| Formula | Symmetry | System | Method | Remark | Volume [A^3/atom] |
|---|---|---|---|---|---|
| hexagonal WNi7 | P-6m2 | +1.5% [1-100] uniaxial strain | PET-OMat-S (machine-learned potential) | - | 11.4 |
| monoclinic Sc4Mn2Fe2Si3Ge | Pm | -3% isotropic strain within the (010) plane | MACE-MPA-0 (machine-learned potential) | doubtful: it relaxed to a cell whose proportions differ from the given one's by over 8% | 15.0 |
| tetragonal RhIn3 | P42/mnm | +2.25% isotropic strain within the (110) plane | PET-OMat-S (machine-learned potential) | - | 23.6 |
| orthorhombic Ca2LaPt2PdGa3 | Amm2 | P = 3 GPa | HSE06 | - | 20.0 |